Within r2SCAN+rVV10, GaSe (space group C2/m, monoclinic) (at T = 600 K) is found to have a cubic forces at classical thermal displacements percent of harmonic of 24, a four phonon percent of heat carrying phonons scattering of 13 and a tunnelling percent of conductivity of 3.

BaAl(BO3)F2 (space group P-62c, hexagonal) (at T = 600 K) was studied in r2SCAN, where its cubic forces at classical thermal displacements percent of harmonic equals 20, its four phonon percent of heat carrying phonons scattering equals 18 and its tunnelling percent of conductivity equals 22.

KGdGeS4 (space group P21) (at 600 K) was studied in r2SCAN+rVV10, where its cubic forces at classical thermal displacements percent of harmonic equals 26, its four phonon percent of heat carrying phonons scattering equals 19 and its tunnelling percent of conductivity equals 29.

Within r2SCAN, CaHf(AsO4)2 (space group I-4m2, tetragonal) (at T = 600 K) is found to have a cubic forces at classical thermal displacements percent of harmonic of 20, a four phonon percent of heat carrying phonons scattering of 10 and a tunnelling percent of conductivity of 14.

Mg30NiFeO32 (space group P4/mmm, tetragonal) (at T = 300 K) was studied in r2SCAN+U, where its cubic forces at classical thermal displacements percent of harmonic equals 12 and its four phonon percent of heat carrying phonons scattering equals 3.

SrZrSe3 (space group Pnma, orthorhombic) (at T = 600 K) was studied in r2SCAN+rVV10, where its cubic forces at classical thermal displacements percent of harmonic equals 27, its four phonon percent of heat carrying phonons scattering equals 16 and its tunnelling percent of conductivity equals 28.

half-Heusler LiGaSi (at T = 600 K) was studied in r2SCAN, where its cubic forces at classical thermal displacements percent of harmonic equals 25, its four phonon percent of heat carrying phonons scattering equals 25 and its tunnelling percent of conductivity equals 4.

Within r2SCAN+rVV10, ordered W0.25Mo0.75Te0.5Se0.5S (space group P3m1, trigonal) (at T = 300 K) is found to have a cubic forces at classical thermal displacements percent of harmonic of 12, a four phonon percent of heat carrying phonons scattering of 3 and a tunnelling percent of conductivity of 0.00.

MnScGaS4 (space group Pnma, orthorhombic) (at T = 600 K) was studied in r2SCAN, where its cubic forces at classical thermal displacements percent of harmonic equals 27, its four phonon percent of heat carrying phonons scattering equals 15 and its tunnelling percent of conductivity equals 26.

BaSm2O4 (space group Pnma, orthorhombic) (at T = 600 K) was studied in r2SCAN, where its cubic forces at classical thermal displacements percent of harmonic equals 23, its four phonon percent of heat carrying phonons scattering equals 13 and its tunnelling percent of conductivity equals 26.

cubic Cs2NaFeCl6 (at T = 300 K) was studied in r2SCAN+U+rVV10, where its cubic forces at classical thermal displacements percent of harmonic equals 26, its four phonon percent of heat carrying phonons scattering equals 18 and its tunnelling percent of conductivity equals 18.

Within r2SCAN+U, Co3Sb4O6F6 (space group R3) (at 300 K) is found to have a cubic forces at classical thermal displacements percent of harmonic of 18, a four phonon percent of heat carrying phonons scattering of 21 and a tunnelling percent of conductivity of 30.

double perovskite Ba2CoMoO6 (at T = 600 K) was studied in r2SCAN+U, where its cubic forces at classical thermal displacements percent of harmonic equals 23, its four phonon percent of heat carrying phonons scattering equals 15 and its tunnelling percent of conductivity equals 15.

Within r2SCAN+rVV10, Ba2Zn2P3 (space group C2/m, monoclinic) (at T = 300 K) is found to have a cubic forces at classical thermal displacements percent of harmonic of 21, a four phonon percent of heat carrying phonons scattering of 21 and a tunnelling percent of conductivity of 13.

Within r2SCAN, Ba2B2O5 (space group P21/c) (at 300 K) is found to have a cubic forces at classical thermal displacements percent of harmonic of 14, a four phonon percent of heat carrying phonons scattering of 17 and a tunnelling percent of conductivity of 21.

KAlTe2 (space group I4/mcm) (at 600 K) was studied in r2SCAN+rVV10, where its cubic forces at classical thermal displacements percent of harmonic equals 29, its four phonon percent of heat carrying phonons scattering equals 26 and its tunnelling percent of conductivity equals 8.